r²SCAN gives the (11-20) surface plane of K2Pb2AsSb in P3m1 (6.6 Å film) a surface energy of 0.34 J/m².